UPdSb2 (space group P4/nmm) / HSE06 / magnetic moment: 0.00 μB/atom
Co6FeGa3 (space group P21/m, No. 11), -3% uniaxial deformation along [100] / HSE06 / magnetic moment: 1.18 μB/atom
CoFe6 (space group R-3m, No. 166), external pressure of 1.5 GPa / PBEsol / magnetic moment: 2.22 μB/atom
EuAgTeF (space group P4/nmm), +3% uniaxial strain along [110] / PBEsol+SOC / magnetic moment: 1.74 μB/atom
As2Mg6Mn (space group P-62m, No. 189), ordered P-62m structure with 50% unlike-atom pairs / HSE06 / magnetic moment: 0.47 μB/atom
CaMnO6W (space group P312, No. 149) / PBEsol / magnetic moment: 0.33 μB/atom
Co4Mg3Ge (space group P4/mmm), at 10 GPa / PBEsol (remark: doubtful) / magnetic moment: 0.10 μB/atom
CCrNTi3 (space group Amm2, No. 38), ++− spin pattern / LDA / magnetic moment: 0.01 μB/atom
Ni2Pd (space group P-3m1, No. 164) / PBEsol (remark: doubtful) / magnetic moment: 0.53 μB/atom
CdLa2MnO6 (space group R3, No. 146), ordered R3 structure with 43% unlike-atom pairs / HSE06 / magnetic moment: 0.30 μB/atom
CoNi4Si3Y2 (space group P-4m2, No. 115), external pressure of 6 GPa / PBEsol / magnetic moment: 0.19 μB/atom
GaMn (space group I-4m2, No. 119) / PBEsol (remark: not the ground state) / magnetic moment: 0.00 μB/atom